Simulation summary

V₆CoAl in Pm3̄, no. 200; r2SCAN meta-GGA; volume per atom 12.9 Å³ per atom